Simulation summary

ordered PbSe0.5Te0.5 [P3m1, No. 156] by DFT-PBEsol => electron band mass 0.42 mₑ
HfZr2S3Se3 [Cm, No. 8], +1.6% biaxial strain in the (001) plane, other dimensions held by rev-vdW-DF2 (remark: doubtful) => electron band mass 0.64 mₑ
ordered Ga0.625Al0.375Se0.625S0.375 [P3m1, No. 156], at 6 GPa by r2SCAN+D3(BJ) (remark: doubtful) => electron band mass 0.70 mₑ
In2C3N6 [C2/m, No. 12] by AM05 => electron band mass 0.57 mₑ
KBiHf2O6 [R3] by DFT-PBEsol => electron band mass 0.51 mₑ
ordered Al0.5Ga0.5Sb0.75As0.25 [P3m1, No. 156] by SCAN (remark: doubtful: the gap is so narrow that the bands may be inverted) => electron band mass 0.09 mₑ
C6H4BClF3NO2 [C2/c] by rVV10 (remark: doubtful) => electron band mass 5.71 mₑ
ordered In0.1Ga0.1Al0.8As0.4P0.6 [Pm, No. 6], -0.75% biaxial strain in the (001) plane by TASK (remark: doubtful) => electron band mass 0.33 mₑ
SiSe2 [P-3m1, No. 164], +0.75% biaxial strain in the (0001) plane by M06-SX => electron band mass 0.31 mₑ
C5H11NO2 [P21/c, No. 14], at 2 GPa by DFT (LDA) (remark: doubtful) => electron band mass 2.99 mₑ
AlGaO3 [C2/c, No. 15], +1.6% biaxial strain in the (001) plane by DFT (r2SCAN) => electron band mass 0.34 mₑ
Cs2CuBrCl6 [I4/mmm, No. 139], +4.5% shear strain between [001] and [100] by DFT-PBEsol => electron band mass 0.25 mₑ
Hf2Te3OCl4 [Cm, No. 8] by rev-vdW-DF2 => electron band mass 0.78 mₑ
ordered In0.5Al0.5Te [I-42d, No. 122] by TASK => electron band mass 0.37 mₑ
bcc Ar by PBEsol+D3(BJ) => electron band mass 0.58 mₑ [measured: Ar (solid, Fm-3m): electron mass = 0.5 m_e (from Wannier series of Xe impurity, impurity exciton spectra)]
ordered WSe0.25Te1.75 [Pm, No. 6], +1.6% uniaxial strain along [100] by rev-vdW-DF2 => electron band mass 0.56 mₑ
LuHf2NbO8 [I-4m2, No. 119] by AM05 => electron band mass 1.07 mₑ
C6H18BGaO [P21/c, No. 14], at 0.5 GPa by r2SCAN+D3(BJ)-ATM => electron band mass 0.88 mₑ
In3ScO6 [R-3, No. 148], +1.8% shear strain between [11-20] and [0001] by DFT (r2SCAN) => electron band mass 0.27 mₑ
ordered Mo0.25W0.75S1.75Te0.25 [P3m1, No. 156] by r2SCAN+D3(BJ) => electron band mass 0.42 mₑ
ordered Ba0.25Sr0.25Ca0.5Se2 [P422, No. 89] by PBEsol+D3(BJ) => electron band mass 0.39 mₑ
CFN [Pmmn, No. 59], at 1.5 GPa by rVV10 => electron band mass 0.67 mₑ
ordered In0.8Al0.2P0.4Sb0.6 [Imm2, No. 44] by DFT (r2SCAN) => electron band mass 0.04 mₑ
Ga2Al5P4As3 [R3m] by DFT-PBEsol => electron band mass 0.33 mₑ
KInBr3 [R3, No. 146] by DFT (r2SCAN) => electron band mass 0.48 mₑ
SbNSe [P21/c, No. 14], +1% biaxial strain in the (001) plane by rev-vdW-DF2 (remark: doubtful) => electron band mass 0.74 mₑ
stannite CuMn2InSe4 by DFT (LDA) => electron band mass 0.17 mₑ
CaTiCl6 [R-3, No. 148] by DFT (r2SCAN) (remark: doubtful) => electron band mass 2.87 mₑ
LaInS2 [R-3m, No. 166], at 1 GPa by MS2 => electron band mass 1.43 mₑ
C10H8BrN3O2 [P21/m], +2% biaxial strain in the (001) plane by rVV10 (remark: doubtful) => electron band mass 8.45 mₑ
MgZn3Se4 [Cc] by BLYP+U+D4 => electron band mass 0.13 mₑ
Y3TaO7 [Cmcm, No. 63], +4.5% shear strain between [001] and [100] by DFT-PBEsol => electron band mass 0.95 mₑ